formula  space group  case  experiment  method  remark  ionization potential (IP) [eV]
InGaSe2  Cm  freestanding sheet, 2-layer-thick film  -  r2SCAN+rVV10  doubtful  5.41
R-Nb2O5  -  (110) slab, d_slab = 3.7 Å  Nb2O5 (phase not stated): ionisation energy = 7.79 eV  HSE06@PBE  -  7.95